Simulation summary

## SnSiGe2 (P-4m2), +3.6% uniaxial strain along [001]
GGA-PBE results
remark: without LO-TO splitting
highest-frequency Γ mode without LO–TO splitting: 349 cm⁻¹

## ordered CdS$_{0.5}$Se$_{0.5}$ (P$\bar{4}$m2, No. 115), (110) in-plane biaxial strain of +3%, no out-of-plane cell relaxation
HSE06@PBE results
calculated E$_g$: 1.30 eV